Computed values

hybrid DFT (HSE06) gives trimanganese tellurate (space group R-3, no. 148) ((11-20) plane strained biaxially by -2.25%) (remark: not the ground state) a largest spin moment on one atom of 4.582 μB.

DFT (PBEsol) gives Al1 B1 N5 Sc3 (space group Cm, no. 8) a mean electron mass of 0.54 electron masses.

GFN1-xTB (tight binding) predicts that Ge2 Si3 Sn1 (space group P3m1, no. 156) (under uniaxial strain of -1% in the [0001] direction) has a volume of 24.0 Å³ per atom.

SCAN predicts that CsCl-type caesium iodide (at 2 gigapascals) has a mean electron mass of 0.46 electron masses. Experiment gives CsI (CsCl type, Pm-3m) at ambient pressure an electron mass of 0.42 m_e (band mass, not polaron mass).